## interstitial hydrogen in amorphous indium tin zinc oxide (In:Sn:Zn = 3:1:2)
HISS results
remark: a learned potential made the glass; not checked against measurements
inter-sample SD of the (+1/-1) defect transition level from each charge state's minimum-energy site (non-hydride configurations excluded at q = -1): 0.09 eV